Calculated properties

compound  system  method  remark  effective coordination number averaged over La sites  mean La bond distance [Å]  average Bader effective charge of La [e]  closest La···La contact distance [Å]  smallest separation between lanthanum and a vacant oxygen site [Å]  mean per-bond change in bond vector at large distances from the dopants [Å]
free-standing TiO2(110) thin film (rutile, P42/mnm, 6 cation layers)  (2×1) slab cell, clean, 2 La-for-Ti substitution and 1 V_O per 38 Å² surface unit cell, dopants in the surface cation plane  r²SCAN+rVV10  not checked against measurements  6.2  2.434  2.18  3.73  0.68  0.02
vacuum-separated Hf0.5Zr0.5O2 (101) slab containing 6 cation planes and constructed from the tetragonal structure (space group P42/nmc)  indexed on a 3.6 × 3.6 × 5.2 Å cell, Hf and Zr in alternate planes, with 2 H2O taken up on each face, doped with 2 La for Hf and 1 O vacancy per 45 Å² cell, dopants in the second cation layer at the face with the higher vacuum level before doping  r²SCAN+rVV10  not checked against measurements  7.5  2.431  2.14  3.53  4.04  0.05